DFT results

crystal, space group, system, functional, remark, result
gallium aluminum phosphide Ga2AlP3, P3m1, -, PET-MAD-S 1.6 (machine-learned potential), -, cell volume per atom 20 Å³/atom
marcasite iron disulfide, Pnnm, "+3% biaxial strain parallel to (001), zero out-of-plane strain", LDA, -, elastic strain energy 28.88 meV/atom; average in-plane stress (tensile positive) 11.67 GPa
Al2AsP, R3m, -, PET-OMat-S (machine-learned potential), -, cell volume per atom 22 Å³/atom
AuYH4, Cmmm, at 4.5 GPa, PBE+D3(BJ), -, cell volume per atom 10 Å³/atom
cadmium mercury zinc telluride CdHgZnTe3, P3m1, -, PBE, -, lowest optical phonon frequency at Γ (imaginary shown as negative) 23.41 cm-1
ZrSi2N4, R3m, -, PBEsol, -, calculated energy band gap 2.1 eV
AlB3N4, Imm2, -, HSE06@PBE, -, calculated direct band gap 4.247 eV
In4Sb3P, P-43m, +1.5% [110] uniaxial strain, PBEsol, -, cell volume per atom 33 Å³/atom
intermetallic TiMoCoAl5, P4/mmm, "uniaxial [100] strain of +1.5%, laterally clamped", r2SCAN, -, DOS within ~0.2 eV of EF 0.630 states/eV per atom
rubidium scandium titanium oxide RbScTi2O6, I-42m, P = 10 GPa, PET-MAD-S 1.6 (machine-learned potential), -, cell volume per atom 11 Å³/atom
InGaS2, P-6m2, +1.5% uniaxial strain along [0001], PBE+D3(BJ), doubtful, ε∞ (isotropic average) 6.633; direction-averaged n(0) 2.576
In2TeP, Imma, at 6 GPa, r2SCAN+D3(BJ), -, cell volume per atom 23 Å³/atom